[DD-RSH-CAM] cubic ordered Ga0.25Al0.75P in P-43m, #215, B at the P position (BP), alloy with ordered site occupancies: minimum B–Ga interatomic distance in charge state -2 = 2.06 angstrom, off-center distance of the B dopant, charge state -2 = 0.01 angstrom